Calculated properties

At the DD-r2SCANH level, orthorhombic Al3PAsSb [C222_1] shows a calculated max. energy gap near EF of 1.949 eV and a calculated highest occupied to lowest unoccupied eigenvalue gap of 1.949 eV.
At the HSE12s level, a neutral Ru vacancy in Li2MgRuO4 [P2/m] (32-atom cell) shows a calculated max. energy gap near EF of 0.956 eV, a calculated highest occupied to lowest unoccupied eigenvalue gap of 0.175 eV, a total magnetization of the cell of 8 μB and a maximum local spin moment of 1.991 μB.